Calculated properties

Ga3Al2PSb4 [R3m, rhombohedral], (11-20)-oriented surface, 4.2 Å slab
functional: AM05
electron affinity: 3.50 eV

CuAl2Se3I [Cm, monoclinic], (010)-oriented surface, 7.8 Å slab
functional: PBEsol
electron affinity: 4.32 eV

B2PSb [R3m, rhombohedral], (11-20)-oriented surface, 8.6 Å slab
functional: vdW-DF-cx
electron affinity: 4.72 eV

H3OBr [R3m, rhombohedral], ultrathin sheet, N = 3 layers
functional: HSE06+D3
remark: doubtful
electron affinity: 3.25 eV

ZrS2 [R-3m], sheet, 5 layers
functional: N12
electron affinity: 5.21 eV

BaSrSi [Pnma, orthorhombic], (100)-oriented surface, 16.8 Å slab
functional: HISS+SOC
electron affinity: 1.43 eV

In3Ga2As3Sb2 [Imm2], (010) surface, 4.3 Å film
functional: r²SCAN+D3(BJ)
electron affinity: 4.10 eV

CdGaSbTe [R3m, rhombohedral], (11-20)-oriented surface, 6.6 Å slab
functional: HSE12s
electron affinity: 4.24 eV

Ba2CdAsBi [Cmc21], (110) surface, 9.1 Å film
functional: HSE06
electron affinity: 1.86 eV

BaHOBr [Pnma, orthorhombic], (010)-oriented surface, 6.5 Å slab
functional: r²SCAN+rVV10
electron affinity: 1.24 eV

Ba2CuP2O8, (001) slab, ~13 Å thick, outermost O replaced by Se
functional: r2SCAN
electron affinity: 6.11 eV

AgInSe2 (silver indium selenide) [P3m1, trigonal], (11-20)-oriented surface, 8.6 Å slab
functional: PBEsol
electron affinity: 4.70 eV

Cs2RbI3 [Immm, orthorhombic], (100)-oriented surface, 5.3 Å slab
functional: PBEsol
electron affinity: 1.57 eV

CaSbO4 [P-1, triclinic], (100)-oriented surface, 15.4 Å slab
functional: LDA
electron affinity: 4.67 eV

SrHgO2, (11-20) slab, ~12 Å thick, outermost Hg replaced by Zn
functional: r2SCAN
electron affinity: 1.90 eV

Ca2CuFeO3S [P4/nmm, tetragonal], (100)-oriented surface, 5.6 Å slab
functional: HSE06
remark: doubtful
electron affinity: 2.93 eV

ZrSnS4 [P2_1, monoclinic], (100)-oriented surface, 18.7 Å slab
functional: r²SCAN+D3(BJ)-ATM
electron affinity: 5.84 eV

Ag2AuGaF6 [C2/m, monoclinic], (010)-oriented surface, 17.1 Å slab
functional: HISS
electron affinity: 4.06 eV

BaSiF6 (barium hexafluorosilicate) [R-3m, rhombohedral], (11-20)-oriented surface, 10.8 Å slab
functional: r2SCAN
electron affinity: 0.95 eV

Sr2ZnPBi [P2_1/m, monoclinic], (010)-oriented surface, 6.7 Å slab
functional: PBEsol+D3(BJ)
electron affinity: 3.19 eV

GaBNP, ultrathin sheet
functional: PBEsol
electron affinity: 4.09 eV

Cs3F2Cl [P-3m1, trigonal], (10-10)-oriented surface, 3.8 Å slab
functional: r2SCAN
electron affinity: 0.47 eV

BiAsS3 [Pnma], (010) surface, 5.7 Å film
functional: HISS
electron affinity: 4.32 eV

MnTe2S6 [C2/m, monoclinic], ultrathin sheet, 1L
functional: r2SCAN
electron affinity: 5.58 eV

Pd2TeSe6 [P-31m, trigonal], (11-20)-oriented surface, 6.7 Å slab
functional: HSE06
electron affinity: 4.68 eV

CdZn4S2Se3 [Imm2, orthorhombic], (100)-oriented surface, 7.9 Å slab
functional: r2SCAN
electron affinity: 3.71 eV

NaC (sodium carbide) [Immm, orthorhombic], (010)-oriented surface, 8.1 Å slab
functional: PBEsol
electron affinity: 2.06 eV

CaLa2ZrO6 [P2_1/c, monoclinic], (010)-oriented surface, 9.0 Å slab
functional: PBEsol
electron affinity: 2.03 eV

Be2HgZn3S6 [C2, monoclinic], (100)-oriented surface, 5.6 Å slab
functional: HSE06
electron affinity: 3.48 eV

Bi2SSe2 [Pnma, orthorhombic], (001)-oriented surface, 11.2 Å slab
functional: PBEsol
electron affinity: 4.19 eV

In2AlAs2Sb [Cm, monoclinic], (010)-oriented surface, 10.8 Å slab
functional: TASK
electron affinity: 3.45 eV

CdSn2O2Br2, N substituting for O in a sheet, 16.7% N
functional: r2SCAN
remark: doubtful
electron affinity: 5.47 eV